Relaxed structures from a DFT study of NH3 adsorbed on Mo(110) precovered with 1.8 CH2CHCHCH2 per nm²

They can include metastable forms and reference structures, such as a clean host or a free molecule. Learned potentials proposed many of the starting structures, and made any amorphous part.

A slab (C8H15Mo64N), relaxed in rev-vdW-DF2 with the first 32 atoms held:
88
Lattice="10.9074 0 0 -3.6358 10.2836 0 0 0 22.5" pbc="T T F"
Mo 0 0 6
Mo 2.727 0 6
Mo 5.454 0 6
Mo 8.181 0 6
Mo -0.909 2.571 6
Mo 1.818 2.571 6
Mo 4.545 2.571 6
Mo 7.272 2.571 6
Mo -1.818 5.142 6
Mo 0.909 5.142 6
Mo 3.636 5.142 6
Mo 6.363 5.142 6
Mo -2.727 7.713 6
Mo 0 7.713 6
Mo 2.727 7.713 6
Mo 5.454 7.713 6
Mo 0.909 1.285 8.226
Mo 3.636 1.285 8.226
Mo 6.363 1.285 8.226
Mo 9.089 1.285 8.226
Mo 0 3.856 8.226
Mo 2.727 3.856 8.226
Mo 5.454 3.856 8.226
Mo 8.181 3.856 8.226
Mo -0.909 6.427 8.226
Mo 1.818 6.427 8.226
Mo 4.545 6.427 8.226
Mo 7.272 6.427 8.226
Mo -1.818 8.998 8.226
Mo 0.909 8.998 8.226
Mo 3.636 8.998 8.226
Mo 6.363 8.998 8.226
Mo 5.47 0.014 10.421
Mo 4.511 2.558 10.429
Mo -2.698 7.736 10.444
Mo 2.747 0.014 10.472
Mo 8.194 0.008 10.469
Mo 1.791 2.587 10.456
Mo 7.257 2.564 10.454
Mo 9.982 2.576 10.485
Mo -1.808 5.129 10.45
Mo 0.901 5.146 10.46
Mo 6.378 5.143 10.451
Mo 3.617 5.158 10.462
Mo -0.015 7.72 10.477
Mo 2.725 7.723 10.494
Mo 5.461 7.71 10.46
Mo -3.619 10.27 10.48
Mo 5.348 3.873 12.536
Mo 0.915 1.263 12.587
Mo 3.591 1.333 12.586
Mo 6.349 1.329 12.579
Mo 9.115 1.261 12.636
Mo 2.712 3.886 12.597
Mo -0.943 6.38 12.575
Mo 7.189 6.394 12.599
Mo 3.685 8.961 12.643
Mo 6.349 9.011 12.606
Mo 8.158 3.813 12.711
Mo -0.001 3.854 12.727
Mo 1.856 6.436 12.66
Mo 4.538 6.479 12.719
Mo 0.928 9.04 12.68
Mo -1.793 8.943 12.756
C 7.761 2.266 14.417
C 6.571 4.438 14.402
H 5.618 3.771 14.497
H 6.748 1.766 14.611
C 6.245 5.88 14.58
C -1.344 7.661 14.585
C 1.164 8.071 14.589
C 2.241 9.07 14.578
H -1.069 6.56 14.669
C 7.733 3.691 14.84
H 1.411 6.996 14.822
C -0.205 8.553 14.772
H 3.252 8.623 14.781
H 8.534 1.658 14.942
H 5.163 6.009 14.865
N 0.193 3.698 15.017
H -2.219 7.824 15.227
H 2.084 9.975 15.179
H -0.067 2.757 15.333
H 1.165 3.868 15.296
H 6.832 6.453 15.319
H -0.339 9.437 15.406
H -0.402 4.385 15.491
H 8.386 4.067 15.634

A slab (C8H15Mo64N), relaxed in rev-vdW-DF2 with the first 32 atoms held:
88
Lattice="10.9074 0 0 -3.6358 10.2836 0 0 0 22.5" pbc="T T F"
Mo 0 0 6
Mo 2.727 0 6
Mo 5.454 0 6
Mo 8.181 0 6
Mo -0.909 2.571 6
Mo 1.818 2.571 6
Mo 4.545 2.571 6
Mo 7.272 2.571 6
Mo -1.818 5.142 6
Mo 0.909 5.142 6
Mo 3.636 5.142 6
Mo 6.363 5.142 6
Mo -2.727 7.713 6
Mo 0 7.713 6
Mo 2.727 7.713 6
Mo 5.454 7.713 6
Mo 0.909 1.285 8.226
Mo 3.636 1.285 8.226
Mo 6.363 1.285 8.226
Mo 9.089 1.285 8.226
Mo 0 3.856 8.226
Mo 2.727 3.856 8.226
Mo 5.454 3.856 8.226
Mo 8.181 3.856 8.226
Mo -0.909 6.427 8.226
Mo 1.818 6.427 8.226
Mo 4.545 6.427 8.226
Mo 7.272 6.427 8.226
Mo -1.818 8.998 8.226
Mo 0.909 8.998 8.226
Mo 3.636 8.998 8.226
Mo 6.363 8.998 8.226
Mo -0.886 2.573 10.445
Mo 4.564 2.572 10.444
Mo -0.911 10.259 10.45
Mo 4.548 10.259 10.444
Mo 1.854 2.577 10.462
Mo 7.308 2.578 10.459
Mo 0.921 5.149 10.453
Mo 3.633 5.129 10.472
Mo 9.09 5.129 10.473
Mo 6.356 5.161 10.469
Mo -0.035 7.7 10.456
Mo 2.727 7.707 10.492
Mo 5.421 7.703 10.454
Mo 8.167 7.718 10.485
Mo 1.804 10.276 10.455
Mo 7.258 10.277 10.46
Mo 0.991 1.263 12.546
Mo 6.444 1.26 12.539
Mo -0.026 3.85 12.644
Mo 5.432 3.824 12.622
Mo 2.692 3.861 12.621
Mo 8.151 3.867 12.629
Mo -0.928 6.434 12.608
Mo 1.836 6.372 12.602
Mo 7.312 6.389 12.591
Mo 3.693 1.305 12.706
Mo 9.142 1.311 12.708
Mo 4.513 6.448 12.723
Mo -1.814 8.957 12.691
Mo 0.922 8.998 12.661
Mo 3.643 8.972 12.671
Mo 6.387 9.016 12.652
C -0.221 0.708 14.442
C 5.24 0.714 14.446
C 4.011 2.863 14.428
C 9.466 2.871 14.438
H 0.722 1.383 14.521
H 6.177 1.392 14.524
H 5.014 3.393 14.632
C 7.373 9.548 14.612
C 1.934 9.554 14.598
H -0.451 3.413 14.655
H -2.442 9.41 14.848
H 3.024 9.422 14.847
C 4.064 1.445 14.857
C 9.517 1.449 14.856
H 3.205 3.44 14.938
H 8.665 3.446 14.952
N 4.742 6.332 15.014
H 5.591 5.819 15.277
H 1.359 8.971 15.339
H 3.929 5.87 15.434
H 4.81 7.284 15.388
H 6.821 8.993 15.39
H 3.343 1.041 15.572
H 8.794 1.046 15.572

A slab (C8H15Mo64N), relaxed in rev-vdW-DF2 with the first 32 atoms held:
88
Lattice="10.9074 0 0 -3.6358 10.2836 0 0 0 22.5" pbc="T T F"
Mo 0 0 6
Mo 2.727 0 6
Mo 5.454 0 6
Mo 8.181 0 6
Mo -0.909 2.571 6
Mo 1.818 2.571 6
Mo 4.545 2.571 6
Mo 7.272 2.571 6
Mo -1.818 5.142 6
Mo 0.909 5.142 6
Mo 3.636 5.142 6
Mo 6.363 5.142 6
Mo -2.727 7.713 6
Mo 0 7.713 6
Mo 2.727 7.713 6
Mo 5.454 7.713 6
Mo 0.909 1.285 8.226
Mo 3.636 1.285 8.226
Mo 6.363 1.285 8.226
Mo 9.089 1.285 8.226
Mo 0 3.856 8.226
Mo 2.727 3.856 8.226
Mo 5.454 3.856 8.226
Mo 8.181 3.856 8.226
Mo -0.909 6.427 8.226
Mo 1.818 6.427 8.226
Mo 4.545 6.427 8.226
Mo 7.272 6.427 8.226
Mo -1.818 8.998 8.226
Mo 0.909 8.998 8.226
Mo 3.636 8.998 8.226
Mo 6.363 8.998 8.226
Mo 2.71 0.012 10.439
Mo -0.893 2.596 10.431
Mo 3.64 5.141 10.449
Mo 0.017 7.733 10.433
Mo 5.429 0.012 10.493
Mo 8.156 0 10.467
Mo 10.883 0.019 10.469
Mo 1.837 2.561 10.472
Mo 4.566 2.554 10.495
Mo 7.288 2.557 10.458
Mo 6.355 5.145 10.461
Mo 0.9 5.155 10.477
Mo 9.059 5.16 10.461
Mo -2.729 7.724 10.464
Mo 2.732 7.692 10.453
Mo 5.475 7.694 10.485
Mo 0.813 9.019 12.533
Mo 0.901 1.237 12.627
Mo -0.007 3.882 12.596
Mo 2.718 3.87 12.584
Mo 5.417 3.864 12.585
Mo 8.14 3.871 12.569
Mo 1.852 6.368 12.629
Mo 4.536 6.393 12.616
Mo 3.611 8.939 12.576
Mo -1.888 9.03 12.581
Mo 6.405 1.233 12.748
Mo 9.099 1.288 12.692
Mo -0.895 6.448 12.672
Mo 6.36 8.986 12.652
Mo 3.616 1.282 12.752
Mo 7.301 6.384 12.777
C 9.291 0.306 14.595
C 10.382 1.294 14.596
C 7.755 5.131 14.622
C -0.66 5.585 14.632
C 0.426 6.578 14.556
C 3.155 10.18 14.567
H 8.075 4.049 14.708
H 3.46 9.084 14.652
H 0.471 0.818 14.785
C 7.92 0.81 14.754
C -2.038 6.068 14.769
H 1.432 6.125 14.775
H -0.414 4.54 14.926
H 5.876 9.519 14.855
N 3.537 1.421 15.05
H 0.291 7.512 15.121
H 5.937 0.009 15.246
H -0.662 2.191 15.217
H 2.795 2.084 15.298
H 6.881 5.27 15.269
H 7.785 1.674 15.417
H 4.418 1.787 15.426
H -2.195 6.968 15.375
H 3.325 0.516 15.483

A slab (C8H15Mo64N), relaxed in rev-vdW-DF2 with the first 32 atoms held:
88
Lattice="10.9074 0 0 -3.6358 10.2836 0 0 0 22.5" pbc="T T F"
Mo 0 0 6
Mo 2.727 0 6
Mo 5.454 0 6
Mo 8.181 0 6
Mo -0.909 2.571 6
Mo 1.818 2.571 6
Mo 4.545 2.571 6
Mo 7.272 2.571 6
Mo -1.818 5.142 6
Mo 0.909 5.142 6
Mo 3.636 5.142 6
Mo 6.363 5.142 6
Mo -2.727 7.713 6
Mo 0 7.713 6
Mo 2.727 7.713 6
Mo 5.454 7.713 6
Mo 0.909 1.285 8.226
Mo 3.636 1.285 8.226
Mo 6.363 1.285 8.226
Mo 9.089 1.285 8.226
Mo 0 3.856 8.226
Mo 2.727 3.856 8.226
Mo 5.454 3.856 8.226
Mo 8.181 3.856 8.226
Mo -0.909 6.427 8.226
Mo 1.818 6.427 8.226
Mo 4.545 6.427 8.226
Mo 7.272 6.427 8.226
Mo -1.818 8.998 8.226
Mo 0.909 8.998 8.226
Mo 3.636 8.998 8.226
Mo 6.363 8.998 8.226
Mo 2.753 0.022 10.439
Mo 8.214 0.008 10.444
Mo -0.908 2.568 10.443
Mo 1.788 2.587 10.462
Mo 4.539 2.576 10.481
Mo 7.271 2.571 10.467
Mo -1.806 5.133 10.472
Mo 0.868 5.139 10.466
Mo 3.615 5.144 10.456
Mo 6.328 5.143 10.47
Mo -2.717 7.69 10.463
Mo 0.004 7.731 10.463
Mo 2.746 7.715 10.458
Mo 5.455 7.73 10.453
Mo -3.611 10.274 10.477
Mo 1.843 10.276 10.476
Mo 9.072 1.245 12.589
Mo 0.854 1.285 12.607
Mo 3.693 1.281 12.581
Mo 6.349 1.318 12.621
Mo 5.478 3.843 12.634
Mo 8.186 3.792 12.566
Mo 2.741 3.871 12.62
Mo 7.249 6.398 12.586
Mo 1.715 6.453 12.566
Mo 6.35 8.985 12.639
Mo -0.003 3.83 12.716
Mo 4.512 6.389 12.71
Mo -0.989 6.467 12.737
Mo -1.798 9.025 12.679
Mo 3.616 8.982 12.667
Mo 0.972 9.053 12.674
C 4.167 4.832 14.425
C 2.974 7.009 14.435
H 2.007 6.355 14.516
H 3.168 4.29 14.627
C 8.556 6.424 14.589
C 2.665 8.453 14.629
C -2.79 8.921 14.584
C -2.213 10.275 14.564
H 0.64 0.777 14.748
H 7.425 6.343 14.679
C -1.869 7.795 14.761
H 7.029 8.791 14.84
H 4.963 4.244 14.937
C 4.126 6.247 14.858
H 1.591 8.609 14.909
N 0.029 3.802 15.023
H 2.321 0.17 15.173
H 0.84 3.253 15.325
H -1.952 5.661 15.268
H -0.819 3.353 15.385
H 0.116 4.742 15.422
H -1.003 7.963 15.414
H 3.278 9.017 15.352
H 4.843 6.635 15.586

A slab (C8H15Mo64N), relaxed in rev-vdW-DF2 with the first 32 atoms held:
88
Lattice="10.9074 0 0 -3.6358 10.2836 0 0 0 22.5" pbc="T T F"
Mo 0 0 6
Mo 2.727 0 6
Mo 5.454 0 6
Mo 8.181 0 6
Mo -0.909 2.571 6
Mo 1.818 2.571 6
Mo 4.545 2.571 6
Mo 7.272 2.571 6
Mo -1.818 5.142 6
Mo 0.909 5.142 6
Mo 3.636 5.142 6
Mo 6.363 5.142 6
Mo -2.727 7.713 6
Mo 0 7.713 6
Mo 2.727 7.713 6
Mo 5.454 7.713 6
Mo 0.909 1.285 8.226
Mo 3.636 1.285 8.226
Mo 6.363 1.285 8.226
Mo 9.089 1.285 8.226
Mo 0 3.856 8.226
Mo 2.727 3.856 8.226
Mo 5.454 3.856 8.226
Mo 8.181 3.856 8.226
Mo -0.909 6.427 8.226
Mo 1.818 6.427 8.226
Mo 4.545 6.427 8.226
Mo 7.272 6.427 8.226
Mo -1.818 8.998 8.226
Mo 0.909 8.998 8.226
Mo 3.636 8.998 8.226
Mo 6.363 8.998 8.226
Mo 2.742 0.03 10.425
Mo -0.904 2.564 10.447
Mo 7.295 2.587 10.445
Mo -0.019 7.712 10.441
Mo 2.717 7.707 10.448
Mo 5.486 0.004 10.453
Mo 8.193 0.011 10.456
Mo 1.804 2.591 10.483
Mo 4.554 2.571 10.49
Mo -1.797 5.13 10.483
Mo 6.343 5.133 10.456
Mo 0.876 5.15 10.481
Mo 3.624 5.153 10.474
Mo 5.433 7.721 10.482
Mo 8.186 7.689 10.458
Mo -3.617 10.272 10.476
Mo 0.877 9.017 12.514
Mo 9.07 1.242 12.595
Mo 0.867 1.278 12.621
Mo 3.674 1.347 12.648
Mo 8.182 3.769 12.553
Mo 2.753 3.87 12.603
Mo 5.419 3.882 12.609
Mo 1.831 6.441 12.645
Mo 4.565 6.414 12.642
Mo 7.238 6.395 12.587
Mo 6.363 9.003 12.649
Mo 6.338 1.277 12.663
Mo 0.007 3.844 12.736
Mo -0.962 6.455 12.729
Mo -1.829 9.019 12.678
Mo 3.625 8.957 12.734
C 3.255 7.407 14.446
C 2.068 9.587 14.448
H 1.115 8.935 14.499
C 5.399 0.747 14.635
C 8.579 6.388 14.568
H 2.244 6.88 14.642
C -2.797 8.882 14.597
C -2.233 10.241 14.587
H 7.447 6.293 14.662
C -1.859 7.762 14.749
H 0.617 0.735 14.774
H 4.338 0.92 14.93
H 7.03 8.73 14.863
C 3.218 8.824 14.876
N 0.116 3.817 15.035
H 4.038 6.813 14.967
H 2.292 0.133 15.21
H -1.923 5.624 15.24
H 6.032 1.311 15.339
H 0.951 3.287 15.307
H -0.707 3.364 15.446
H 0.214 4.767 15.409
H -0.988 7.934 15.394
H 3.94 9.215 15.597
